Task: estimate the r²SCAN on HSE06 geometries result for Co on Ga's site in wurtzite GaN [P63mc] (charge 0, spin 2, about Cs symmetry, nucleus: Co with 4 N at 1.94 to 1.96 Å, part of the defect and with the most spin) (remark: transition-metal guests' couplings missed their lab check; the orbital term is left out, and may be large; in a test radical the isotropic part was over 25% off the all-electron value).
Answer: isotropic ⁵⁹Co hyperfine coupling a -103 MHz and axial ⁵⁹Co hyperfine coupling b (A∥ = a + 2b) 38.7 MHz